Computed values

compound, space group, case, functional, remark, result
Ga2Al2TeSe5, P1, -, LDA, -, volume 25 Å³ per atom
NiBaO3, P6_3mc, +3% strain applied along the [11-20] axis, optB88-vdW, doubtful, calculated band gap 1.0 eV